Q: What does HSE06 with spin–orbit coupling give for triclinic Bi₄MgO₈ (space group P-1, No. 2)?
A: The undoped Seebeck coefficient (best conducting, 900 K) is -791 μV/K, the undoped Seebeck coefficient (second, 900 K) is -448 μV/K and the undoped Seebeck coefficient (third, 900 K) is 612 μV/K.

Q: What does r2SCAN+rVV10 and r2SCAN give for tetragonal CaGa₂Te₄ (space group I422, No. 97)?
A: The mean longitudinal polar phonon is 20 meV.